DFT results

When the point defect Mg_In (site 2 of 2) in Ti2In5 [P4/mbm, no. 127] (on 1 of 20 sublattice sites) is calculated with r2SCAN+rVV10, the DOS within ~0.4 eV of EF is 0.653 states/eV per atom.

We ran AM05 on Sc2Rh5B2Si [P4/mbm, no. 127] and found that its DOS within ~0.4 eV of EF is 0.276 states/eV per atom.

When a neutral P-on-Se antisite (site 2 of 2) in Y6GeP2Se3 [P-1] (36-atom cell) is calculated with SOGGA, the DOS within ~0.4 eV of EF is 0.268 states/eV per atom.

We ran r²SCAN on a neutral Al-on-Sb antisite (site 5 of 6) in Ga6AlAsSb6 [R3m] (42-atom cell) and found that its DOS within ~0.4 eV of EF is 0.169 states/eV per atom.

When Co3SiGe2 [P-3m1, no. 164] is calculated with LDA, the DOS within ~0.4 eV of EF is 0.783 states/eV per atom, the spin polarisation in the vicinity of the Fermi level is -27.71 % and the maximum spin magnetic moment on a single atom is 0.530 μ_B.

When the point defect P_N (site 2 of 6) in Nb5V2CN6 [P3m1, no. 156] (doped with 16.7% phosphorus) is calculated with AM05, the DOS within ~0.4 eV of EF is 0.340 states/eV per atom.

We ran HSE on the point defect Hg_Au (site 3 of 4) in Au9CuIn2 [P4/mmm, no. 123] (on 1 of 18 sublattice sites) and found that its DOS within ~0.4 eV of EF is 0.268 states/eV per atom.

When the point defect Au_Ti in L12 TiPd3 (on 1 of 8 sublattice sites) is calculated with HSE (remark: doubtful), the DOS within ~0.4 eV of EF is 0.177 states/eV per atom.

When Au4Ag3Al [P4/mmm, no. 123] is calculated with r²SCAN, the DOS within ~0.4 eV of EF is 0.259 states/eV per atom.

We ran vdW-DF-cx on the point defect V_Rh^0 in Sr3Rh2Cu [R-3c, no. 167] (24 atoms per supercell) and found that its DOS within ~0.4 eV of EF is 0.577 states/eV per atom.

We ran r²SCAN on Zr4SnSiGe2 [Cm, no. 8] and found that its DOS within ~0.4 eV of EF is 0.324 states/eV per atom and its energy relative to the composition-weighted average of Zr2SiGe and Zr2SnGe in their Pmc21 forms is 10.16 meV atom⁻¹.

We ran GGA-PBEsol on the point defect V_As^0 (5-fold site) in La2Ir4InAs3 [P-4m2, no. 115] (30 atoms per supercell) and found that its DOS within ~0.4 eV of EF is 0.463 states/eV per atom.

We ran r²SCAN on W4MoO12 [I4/mmm] and found that its DOS within ~0.4 eV of EF is 0.327 states/eV per atom, its spin polarisation in the vicinity of the Fermi level is 5.93 % and its maximum spin magnetic moment on a single atom is 1.338 μ_B.

When the point defect Ni_Pt (site 1 of 4) in Ti2Pt9Ge [P4/mmm, no. 123] (on 1 of 18 sublattice sites) is calculated with r2SCAN+rVV10, the DOS within ~0.4 eV of EF is 0.511 states/eV per atom.

When Ru2Al3 [I4/mmm] is calculated with LDA, the DOS within ~0.4 eV of EF is 0.350 states/eV per atom.

When the point defect P_O in anti-CdI2-type Ti2O [P-3m1, no. 164] (on 1 of 9 sublattice sites) is calculated with BLYP, the DOS within ~0.4 eV of EF is 0.529 states/eV per atom.

When Sc6CuTe2 [P-62m, no. 189] is calculated with mBEEF, the DOS within ~0.4 eV of EF is 1.004 states/eV per atom.

When the point defect V_Zn^0 (site 2 of 3) in Au4Zn3In [P4/mmm, no. 123] (32 atoms per supercell) is calculated with r2SCAN+SOC (remark: doubtful), the DOS within ~0.4 eV of EF is 0.264 states/eV per atom.

We ran r2SCAN+SOC on the point defect Zr_Ti (next to 1 C and 5 N) in Ti3HfCN3 [Amm2, no. 38] (doped with 8.33% zirconium) and found that its DOS within ~0.4 eV of EF is 0.348 states/eV per atom.

We ran GGA-PBEsol on the point defect Sc_V in alpha-Sr2VO4 (on 1 of 5 sublattice sites) and found that its DOS within ~0.4 eV of EF is 0.259 states/eV per atom, its spin polarisation in the vicinity of the Fermi level is 57.34 %, its total magnetic moment per cell is 2.266 μ_B and its maximum spin magnetic moment on a single atom is 0.434 μ_B.

We ran LDA on NbSe2 [Cmcm] and found that its DOS within ~0.4 eV of EF is 0.768 states/eV per atom.

When TaPd [P4/nmm, no. 129] is calculated with GGA-PBEsol, the DOS within ~0.4 eV of EF is 0.603 states/eV per atom.

We ran HSEsol on Ni substituting for Pd (site 2 of 3) in Y2Pd4CuGa3 [C222] (1 in 12) and found that its DOS within ~0.4 eV of EF is 0.397 states/eV per atom.

We ran HSE06+D3(BJ) on 1T-TaS2 [P-3m1, no. 164] and found that its DOS within ~0.4 eV of EF is 0.359 states/eV per atom.